layered LiTiO2 by PBEsol => N(E_F) 0.375 states/eV per atom, average v_F 4.530 10⁵ m/s
simple cubic Sb by RPBE => N(E_F) 0.503 states/eV per atom, average v_F 15.73 10⁵ m/s
CrReO6 (P4/mmm), under 2.5 GPa pressure by r2SCAN => N(E_F) 0.285 states/eV per atom
V4Al2CO (P-3m1) by PBE => N(E_F) 0.603 states/eV per atom
C54 NbSi2 by AM05 => N(E_F) 0.325 states/eV per atom
tetragonal BaNi2As2, under biaxial strain of +2.25% in the (001) plane, other dimensions fixed by PBEsol => N(E_F) 0.732 states/eV per atom, ΔE vs. the undeformed cell 9.679 meV per atom, ⟨σ_∥⟩ (tension positive) 3.544 GPa
NbZrCN (P4/mmm) by LDA => N(E_F) 0.347 states/eV per atom, average v_F 7.975 10⁵ m/s
ZrMoP (P-62m) by PBEsol => N(E_F) 0.438 states/eV per atom
CdCu3O4 (Pm) by r2SCAN+SOC => N(E_F) 0.539 states/eV per atom
CuBiH4 (Cmmm), at 4 GPa by r2SCAN => N(E_F) 0.191 states/eV per atom
CoNiGeSi (P21), -0.5% biaxial strain in the (100) plane by PBE => N(E_F) 0.484 states/eV per atom, ΔE vs. the undeformed cell 0.505 meV per atom, ⟨σ_∥⟩ (tension positive) -1.218 GPa
ZrPbS (P4/nmm), under 1.5 GPa pressure by PBEsol (remark: doubtful) => N(E_F) 0.369 states/eV per atom
Ni by PBEsol => N(E_F) 1.655 states/eV per atom, average v_F 2.939 10⁵ m/s, spin polarization near the Fermi level -80.55 %, modulus of rigidity (Hill average) 107.2 GPa, Hill-averaged Young's modulus 277.9 GPa, single-crystal elastic constant C11 314.4 GPa; vs experiment: shear modulus 76 GPa (typical value), Young's modulus 200 GPa (fcc, 298 K), C11 251 GPa (cubic, single crystal, 298 K, adiabatic)
Al2PSb (R-3m) by r2SCAN => N(E_F) 0.331 states/eV per atom
Ta (Im-3m) by PBEsol => N(E_F) 1.272 states/eV per atom, average v_F 6.363 10⁵ m/s
PtBi4 (P4/nbm) by r2SCAN (remark: doubtful) => N(E_F) 0.435 states/eV per atom